| Formula | Space group | Method | Splitting between the top valence band and the next same-spin band [eV] |
|---|---|---|---|
| BaPb$_{2}$MnCl$_{8}$ | P2/m, monoclinic | r²SCAN+U+rVV10 | 0.04 |